Computed values

Crystal, System, Method, Shortest bond from adsorbate N to surface W [Å]
NH3 adsorbed on W(110)-(2×1)-O with 0.5 ML O in threefold hollows, "coverage 0.88 per nm², intact", rev-vdW-DF2, 2.30